Computed values

Within DFT-r2SCAN, the (10-1) surface of Pt6Si5 (P21/m) (ending in Pt (out of PtSi) over PtSi, Si (out of PtSi) and PtSi) is found to have a surface energy of 1.67 J/m². Within DFT-r2SCAN, the (011) face of orthorhombic CuPdRhS₄ (Imma, orthorhombic) (half a layer of Pd termination above Cu) is found to have a surface energy of 0.80 J/m². Within DFT-r2SCAN, the (001) face of tetragonal Th₂N₂Te (I4/mmm, tetragonal) (half a layer of Te termination above Th) is found to have a surface energy of 0.71 J/m². Within DFT-r2SCAN, the (001) face of monoclinic Sc₃Pt₂Ga₄ (C2/m, monoclinic) (Ga termination above Sc) is found to have a surface energy of 1.38 J/m². The (0001) face of hexagonal SrPdP (P6₃/mmc, hexagonal) (half a layer of Sr termination above PdP) was studied in DFT-r2SCAN, where its surface energy equals 1.23 J/m². The (100) face of orthorhombic BaAu₂Al (Pnma, orthorhombic) (Au termination above Au and Ba) was studied in DFT-r2SCAN, where its surface energy equals 0.88 J/m². Within DFT-r2SCAN, the (010) face of orthorhombic Sr₄AlTaO₈ (Cmmm, orthorhombic) (Sr₂O₂ termination above AlTaO₄) is found to have a surface energy of 0.79 J/m². The (101) face of tetragonal BaMn₂Bi₂ (I4/mmm, tetragonal) (half a layer of Ba termination above Mn) was studied in r²SCAN+rVV10, where its surface energy equals 0.79 J/m².